Computed values

gaseous C2H6, name: ethane | binary-encounter-Bethe (BEB) theory on Hartree-Fock orbitals with an ωB97M-V threshold (remark: not checked against measurements) | electron collisional ionisation rate coefficient in a Maxwellian plasma with kT_e = 2 eV 6.8e-17 m³/s | electron collisional ionisation rate coefficient in a Maxwellian plasma with kT_e = 3 eV 7.7e-16 m³/s | electron collisional ionisation rate coefficient in a Maxwellian plasma with kT_e = 5 eV 6.4e-15 m³/s | electron collisional ionisation rate coefficient in a Maxwellian plasma with kT_e = 10 eV 3.9e-14 m³/s
gaseous Ta(NEt)Cl3, name: trichloro(ethylimido)tantalum | binary-encounter-Bethe (BEB) theory on Hartree-Fock orbitals with an ωB97M-V threshold (remark: not checked against measurements; Hartree-Fock's electronic state may differ from DFT's) | electron collisional ionisation rate coefficient in a Maxwellian plasma with kT_e = 2 eV 3.7e-16 m³/s | electron collisional ionisation rate coefficient in a Maxwellian plasma with kT_e = 3 eV 3.3e-15 m³/s | electron collisional ionisation rate coefficient in a Maxwellian plasma with kT_e = 5 eV 2.4e-14 m³/s | electron collisional ionisation rate coefficient in a Maxwellian plasma with kT_e = 10 eV 1.3e-13 m³/s
gaseous InMe2(NC4H8), name: dimethyl(pyrrolidino)indium | binary-encounter-Bethe (BEB) theory on Hartree-Fock orbitals with an ωB97M-V threshold (remark: not checked against measurements) | electron collisional ionisation rate coefficient in a Maxwellian plasma with kT_e = 2 eV 8.8e-16 m³/s | electron collisional ionisation rate coefficient in a Maxwellian plasma with kT_e = 3 eV 5.6e-15 m³/s | electron collisional ionisation rate coefficient in a Maxwellian plasma with kT_e = 5 eV 3.2e-14 m³/s | electron collisional ionisation rate coefficient in a Maxwellian plasma with kT_e = 10 eV 1.6e-13 m³/s
gaseous SnEt2Cl2, name: dichlorodiethyltin | binary-encounter-Bethe (BEB) theory on Hartree-Fock orbitals with an ωB97M-V threshold (remark: not checked against measurements) | electron collisional ionisation rate coefficient in a Maxwellian plasma with kT_e = 2 eV 3.5e-16 m³/s | electron collisional ionisation rate coefficient in a Maxwellian plasma with kT_e = 3 eV 3.4e-15 m³/s | electron collisional ionisation rate coefficient in a Maxwellian plasma with kT_e = 5 eV 2.5e-14 m³/s | electron collisional ionisation rate coefficient in a Maxwellian plasma with kT_e = 10 eV 1.4e-13 m³/s
gaseous GeH2(NH3), name: amminedihydridogermanium | binary-encounter-Bethe (BEB) theory on Hartree-Fock orbitals with an ωB97M-V threshold (remark: not checked against measurements) | electron collisional ionisation rate coefficient in a Maxwellian plasma with kT_e = 2 eV 8.8e-16 m³/s | electron collisional ionisation rate coefficient in a Maxwellian plasma with kT_e = 3 eV 4.7e-15 m³/s | electron collisional ionisation rate coefficient in a Maxwellian plasma with kT_e = 5 eV 2.1e-14 m³/s | electron collisional ionisation rate coefficient in a Maxwellian plasma with kT_e = 10 eV 7.9e-14 m³/s
gaseous Hf(CH2tBu)Cl3, name: trichloro(neopentyl)hafnium | binary-encounter-Bethe (BEB) theory on Hartree-Fock orbitals with an ωB97M-V threshold (remark: not checked against measurements; Hartree-Fock's electronic state may differ from DFT's) | electron collisional ionisation rate coefficient in a Maxwellian plasma with kT_e = 2 eV 3.5e-16 m³/s | electron collisional ionisation rate coefficient in a Maxwellian plasma with kT_e = 3 eV 3.6e-15 m³/s | electron collisional ionisation rate coefficient in a Maxwellian plasma with kT_e = 5 eV 2.8e-14 m³/s | electron collisional ionisation rate coefficient in a Maxwellian plasma with kT_e = 10 eV 1.6e-13 m³/s
gaseous Ge(OAc)2, name: bis(acetato)germanium | binary-encounter-Bethe (BEB) theory on Hartree-Fock orbitals with an ωB97M-V threshold (remark: not checked against measurements) | electron collisional ionisation rate coefficient in a Maxwellian plasma with kT_e = 2 eV 2.4e-16 m³/s | electron collisional ionisation rate coefficient in a Maxwellian plasma with kT_e = 3 eV 2.1e-15 m³/s | electron collisional ionisation rate coefficient in a Maxwellian plasma with kT_e = 5 eV 1.5e-14 m³/s | electron collisional ionisation rate coefficient in a Maxwellian plasma with kT_e = 10 eV 9.1e-14 m³/s
gaseous Rh(allyl)2, name: bis(allyl)rhodium | binary-encounter-Bethe (BEB) theory on Hartree-Fock orbitals with an ωB97M-V threshold (remark: not checked against measurements; its ionization threshold is unsure; Hartree-Fock's electronic state may differ from DFT's) | electron collisional ionisation rate coefficient in a Maxwellian plasma with kT_e = 2 eV 8.6e-16 m³/s | electron collisional ionisation rate coefficient in a Maxwellian plasma with kT_e = 3 eV 5.4e-15 m³/s | electron collisional ionisation rate coefficient in a Maxwellian plasma with kT_e = 5 eV 3e-14 m³/s | electron collisional ionisation rate coefficient in a Maxwellian plasma with kT_e = 10 eV 1.4e-13 m³/s